First-principles data

We ran DFT-PBE on NbO5V (P2/m) and found that its ΔEf is -2.38 eV per atom.
We ran DFT-PBE on the (100) surface of orthorhombic PtSi (Pnma) (11.3 Å film) and found that its average nearest-neighbor distance is 2.413 Å, its geometric slab thickness excluding atomic radii is 10.33 Å and its smallest interatomic separation is 2.367 Å.